[PBEsol+D3] In2TeSe (space group P63mc): shear modulus (Hill average) = 15.37 GPa, Young's modulus (Hill average) = 39.74 GPa, elastic constant C11 = 60.09 GPa, elastic constant C12 = 21.35 GPa, elastic constant C13 = 18.59 GPa, elastic constant C33 = 51.42 GPa
[SevenNet-0 (machine-learned potential)] HfZrTiGeO8 (space group #82): shear modulus (Hill average) = 53.44 GPa, Young's modulus (Hill average) = 147.2 GPa, elastic constant C11 = 340.4 GPa, elastic constant C12 = 171.5 GPa, elastic constant C13 = 125.5 GPa, elastic constant C33 = 292.8 GPa
[MACE-MPA-0 (machine-learned potential)] Cu2SeO5 (space group C2/m): shear modulus (Hill average) = 15.73 GPa, Young's modulus (Hill average) = 43.44 GPa, highest zone-centre vibration of the computed cell = 801.1 cm⁻¹
[PET-OMAD-S (machine-learned potential)] Ga2Te2S (space group #9): shear modulus (Hill average) = 12.51 GPa, Young's modulus (Hill average) = 32.10 GPa, highest zone-centre vibration of the computed cell = 316.5 cm⁻¹, Poisson's ratio (Hill average) = 0.283, longitudinal speed of sound in a polycrystal = 2.875 km/s, transverse speed of sound in a polycrystal = 1.582 km/s
[PET-OMat-S (machine-learned potential)] NaSbSSe (space group #160): shear modulus (Hill average) = 20.96 GPa, Young's modulus (Hill average) = 53.11 GPa, elastic constant C11 = 77.03 GPa, elastic constant C12 = 25.13 GPa, elastic constant C13 = 22.98 GPa, elastic constant C33 = 51.79 GPa
[Stillinger-Weber (force field)] ordered Hg0.75Zn0.25Se0.25S0.25Te0.5 (space group #8): shear modulus (Hill average) = 18.11 GPa, Young's modulus (Hill average) = 48.91 GPa, highest zone-centre vibration of the computed cell = 401.1 cm⁻¹, energy of mixing from Hg3ZnSe2Te2 and Hg3ZnS2Te2 in the Cm structure = 3.462 meV/atom, Poisson's ratio (Hill average) = 0.350, longitudinal speed of sound in a polycrystal = 3.226 km/s
[MACE-MPA-0 (machine-learned potential)] tungsten aluminum nitride WAlN2 (space group #156): shear modulus (Hill average) = 73.43 GPa, Young's modulus (Hill average) = 199.1 GPa, elastic constant C11 = 345.9 GPa, elastic constant C12 = 195.1 GPa, elastic constant C13 = 170.2 GPa, elastic constant C33 = 310.0 GPa
[PET-OMat-S (machine-learned potential)] ZrW3O8 (space group P1) (remark: doubtful: it relaxed to a cell whose proportions differ from the given one's by over 8%): shear modulus (Hill average) = 94.82 GPa, Young's modulus (Hill average) = 248.2 GPa, highest zone-centre vibration of the computed cell = 698.5 cm⁻¹, Poisson's ratio (Hill average) = 0.309, longitudinal speed of sound in a polycrystal = 6.132 km/s, transverse speed of sound in a polycrystal = 3.227 km/s